PBE gives an oxygen atom occupying a nitrogen lattice site in WN in P3m1 (biaxial ε_∥ = +1.2% on (0001), doping level 1/18) an a of 2.906 Å, a c of 2.919 Å, an average distance from the dopant site to its 6 nearest neighbors of 2.346 Å and a ΔV_atom/V_atom of 1.480 %.